{"compound": "ordered Zn2Ga0.5Al2.5S6", "space_group": "P1", "method": "HSE06 hybrid DFT", "magnetization M [μ_B/atom]": 0.0}
{"compound": "B4 Na1 O12 Sr4 Y1", "space_group": "P2/m", "method": "HSE06 hybrid DFT", "calculated energy gap [eV]": 5.6}
{"compound": "Be1 Te2 Zn1", "space_group": "Pmn21", "system": "H interstitial (H_i)", "method": "r2SCAN, against HSE06's band edges", "donor ionization energy ΔE_D from the conduction band edge [eV]": 2.12, "acceptor transition level relative to the valence band maximum [eV]": 0.54, "min(E_T − E_V, E_C − E_T) for the deepest defect level [eV]": 0.54, "formation energy of H_i⁺ at the VBM [eV]": 1.51}
{"compound": "B2 K1 O6 V1", "space_group": "Cmc21", "method": "r2SCAN meta-GGA", "area fraction of the dominant facet family in the Wulff shape [%]": 81}
{"compound": "ordered In0.5Ga0.5N", "space_group": "Pmc21", "system": "(130) surface", "method": "r2SCAN meta-GGA", "surface energy σ [J m⁻²]": 1.6}
{"compound": "Sn4SbTe2", "space_group": "R-3m", "system": "(0001) surface", "method": "r2SCAN meta-GGA", "surface energy σ [J m⁻²]": 0.1}
{"compound": "Al7 As16 Cd1 Ga7 Pb1", "space_group": "C2", "method": "HSE06 hybrid DFT", "calculated energy gap [eV]": 1.1}
{"compound": "Al2 Ba1 C2", "space_group": "P-3m1", "method": "r2SCANh", "calculated minimum direct band gap [eV]": 0.86, "calculated E_gap with SO coupling [eV]": 0.40, "density [g/cm^3]": 4.70, "formation energy with respect to competing phases [meV per atom]": 144}